MgCo3O4 (P3m1); RPBE; density of states within about 0.2 eV of the Fermi level 0.567 states/eV per atom; spin polarisation near the Fermi level -77.42 %; largest spin moment on one atom 2.580 μB
titanium trialuminide (TiAl3) (Cmmm); PBEsol; lowest optical phonon at the zone centre (negative if imaginary) 95.17 cm⁻¹
SnGe3Se4 (Pm), shear strain of +3.38% between the [010] and [001] directions; HSE06@PBE; computed band gap 1.1 eV
K3TiF7 (P4/mbm); PBEsol; volume 16 Å³/atom
FeNi4S8 (R-3m); PET-OMat-S (machine-learned potential); bulk modulus 60 GPa
W5SnSi9 (Fmm2); PET-OMat-S (machine-learned potential); volume 14 Å³/atom
ScNbO4 (P-4m2); GLLB-SC (remark: doubtful); mean electron mass 0.94 m_e
Ta3NbSe16I2 (F222); PBEsol; longest distance from Ta to its first shell of neighbours 2.704 Å